Computed values

SrPd4In (F-43m), K substituting for Sr, 25% K by BLYP (remark: doubtful) → mean density of states in a window of roughly ±0.4 eV centred on E_F 0.462 states/eV per atom